Calculated properties

Formula; System; Functional; Remark; Transition-state energy relative to the separated reactants [eV]; Ea from the adsorbed state [eV]
amorphous SiO2 with 4.1×10¹⁴ OH/cm²; "reaction O-[C4H12NSi]* + CoCp2 → O-Co(C5H5)* + [C4H12NSi]C5H5 (CoCp2 = bis(cyclopentadienyl)cobalt) at a full inhibitor layer of bis(dimethylamino)dimethylsilane (bound by SiMe2(NMe2)2 + H* → SiC4H12N* + C2H7N; 2.1 per nm²), 1.45 nm² cell"; HSE06-D3(BJ)//r²SCAN+rVV10; "not checked against measurements; from a constrained structure, not a true saddle; its electronic state is in doubt; one patch of a glass that a learned potential made; the slab has a lower form"; 3.26; 4.02